Task: estimate the rMS-RPBEl result for BiMnSbO6 (P312, no. 149) (remark: doubtful: the cell and its end members may not have kept one structure).
Answer: energy of mixing from MnSb2O6 and MnBi2O6 in the P-31m structure 34.20 meV/atom